First-principles data

We ran mBEEF on Al$_5$Rh$_4$Co [#83] (remark: doubtful: it includes the strain energy of another functional's geometry) and found that its energy of formation is -1.17 eV per atom.